DFT results

TASK predicts that an O vacancy with added NH near the interface of amorphous SiO2 on amorphous InGaZnO4 (0.7 Å into the amorphous InGaZnO4 from interface 2) (remark: one site in one model; shallow levels aren't counted) has an equilibrium charge state for E_F = E_VBM of a-InGaZnO₄ of 2 e and a defect charge state with the Fermi level at the conduction band edge of amorphous InGaZnO₄ of 0.00 e.